Simulation summary

Q: What does r²SCAN give for F6 Rb1 Rh1 Tl1 (P312)?
A: The formation energy is -2.14 eV atom⁻¹.

Q: What does r²SCAN give for Pt2 Sb1 (C2/m)?
A: The formation energy is -0.27 eV atom⁻¹.

Task: estimate the r²SCAN result for Ba8 In3 Pd2 (C2/m).
Answer: formation energy -0.40 eV atom⁻¹

Task: estimate the r²SCAN result for Ir3 La1 Mn2 (P6/mmm).
Answer: formation energy -0.55 eV atom⁻¹